| Formula | Space group | System | Method | Remark | Result |
|---|---|---|---|---|---|
| Mg<sub>3</sub>CdSn<sub>2</sub>O<sub>8</sub> | Imm2 | nitrogen at the oxygen position (N<sub>O</sub>) (next to 1 Cd, 2 Mg and 1 Sn), on 1 of 16 sublattice sites | PBEsol+D3 | doubtful: it includes the strain energy of another functional's geometry | substitution energy 4.85 eV |
| CoPSe | P2<sub>1</sub>3 | (001) face, 11.0-Å-thick slab | HSE06 | - | ionization potential 5.60 eV |
| SrIrGaO<sub>6</sub> | P312 | (11-20) face, 10.3-Å-thick slab | LDA | - | electron affinity 5.93 eV |
| Ti<sub>2</sub>N<sub>2</sub>O | P1 | - | HSE06 | - | computed widest gap near the Fermi level 2.237 eV; computed gap between filled and empty levels 2.237 eV |